Calculated properties

According to HSE06 ΔSCF on r2SCAN+rVV10 geometries, a surface Zn atom (bonded to 3 O, and to N of the adsorbate; 1.2 Å below the adsorbate-free surface's top heavy atom; one of 2 alike) beside the adsorbed product of the step O-H* + Hf(NMe2)4 → O-Hf(NMe2)3* + HNMe2 on hydroxylated (0001) surface of wurtzite ZnO with 5.6 bridging OH groups per nm² (adsorbed at a surface density of 0.92 × 10¹⁴ per cm²) (remark: its lab check passed, but had no case like this; the slab has an unscreened polarization field; the slab's own field lowers the top's lines by roughly 0.2 eV against the substrate's; its calibration, in a metal, may not carry over; the product may have lower forms) has a Zn 2p3/2 binding energy (referenced to the vacuum level of the adsorbate-free surface, calibrated to one measured line) of 1024.17 eV.